Computed values

PBEsol predicts that Bi-site Ge (Ge_Bi) (next to 6 Hf) in hafnium titanium bismuth phosphide Hf3TiBi2P2 (P3m1, #156) (1 in 8) has a substitutional energy of -0.20 eV.
r²SCAN gives a (1 1 0) slab of yttrium scandium indium nitride YScIn2N4 (P4mm, #99) (7.0 Å film) a computed lowest direct bandgap of 1.030 eV.
r²SCAN predicts that Te substituting for S in LiCNS (Pnma) (1 in 16) has a computed largest spacing between adjacent energy levels near the Fermi level of 3.472 eV and a computed highest occupied to lowest unoccupied eigenvalue gap of 3.472 eV.
PBEsol gives a (0 1 0) slab of palladium gallium telluride Pd8GaTe2 (P-1, #2) (12.0 Å film) a surface energy σ of 1.07 J/m².